{"formula": "MgO", "sg": "Fm-3m, cubic", "case": "Al-B pair (Al_Mg–B_Mg), defect charge +2, Cs point symmetry", "xc": "DFT-r2SCAN", "mean distance from B to 3 O neighbours (for the defect's B, 78-site cell, one k-point) [Å]": 1.407, "mean distance from Al to 4 O neighbours (for the defect's Al, 78-site cell, one k-point) [Å]": 1.948, "net spin moment [μB]": 0}